Computed values

[r2SCAN with HSE06 band edges] tetragonal zirconium orthosilicate (I4_1/amd, No. 141), Au interstitial (Au_i) (remark: a lower state may be missing; the guest may have taken a host atom's site; the carriers may be the host's own): no-phonon line energy for hole trapping by the defect in charge state -1 = 3.97 eV, lattice relaxation energy for hole capture by the -1 charge state = 2.09 eV, emission linewidth at room temperature for hole capture by the -1 charge state = 0.83 eV
[HSE06] ceria (cerium dioxide) (Fm-3m, No. 225), Ce-site Zr (Zr_Ce): ZPL of the conduction-band-to-defect transition (initial charge state +3) = 2.73 eV, lattice relaxation energy for electron capture by the +3 charge state = 1.26 eV, mean energy of the phonons coupled to electron capture by a center of charge +3 = 84 meV, classical ΔEb for nonradiative electron capture at charge +3 = 0.42 eV, photoluminescence peak energy for radiative recombination of a conduction-band electron with the defect in charge state +3 = 1.46 eV, FWHM at room temperature of the luminescence from electron capture by a centre of charge +3 = 0.80 eV
[DD-RSH-CAM] ferroelectric lithium tantalate, Li-site Cu (Cu_Li) (remark: this method missed its lab check on levels): ZPL of the conduction-band-to-defect transition (initial charge state +2) = 4.80 eV, lattice relaxation energy for electron capture by the +2 charge state = 1.40 eV, mean energy of the phonons coupled to electron capture by a center of charge +2 = 71 meV, Huang–Rhys factor S (lower bound, electron capture, q = +2) = 19.8, classical ΔEb for nonradiative electron capture at charge +2 = 2.06 eV, photoluminescence peak energy for radiative recombination of a conduction-band electron with the defect in charge state +2 = 3.40 eV
[r2SCAN+rVV10 with HSE06 band edges] 2H-molybdenum diselenide, Mo-site Bi (Bi_Mo) (remark: not converged with the cell's size; this method missed its lab check on levels): ZPL of the conduction-band-to-defect transition (initial charge state 0) = 0.89 eV, lattice relaxation energy for electron capture by the 0 charge state = 0.03 eV, FWHM at room temperature of the luminescence from electron capture by a centre of charge 0 = 0.09 eV